First-principles data

As measured, Ag2CdGeS4 (Pmn21) has a density of 4.8334 g/cm³ (orthorhombic, Pmn2_1, X-ray density). As measured, Ag2CdGeS4 (orthorhombic) has a band gap of 2.32 eV. As measured, Ag2CdGeS4 (orthorhombic, Pna2_1, Pna21) has a band gap of 2.32 eV. We ran r²SCANh on wurtz-stannite Ag2CdGeS4 and found that its computed E_g (direct) is 1.74 eV, its bandgap calculated with spin–orbit coupling (SOC) is 1.73 eV, its crystal density is 4.78 g cm⁻³ and its energy relative to the most stable decomposition products is -11 meV atom⁻¹.
When TiNi2Zn in Fm-3m is calculated with r²SCAN, with independent particles, the optical constant k of the film at 365 nm is 3.61 and the refractive index n of the film at 365 nm is 2.98.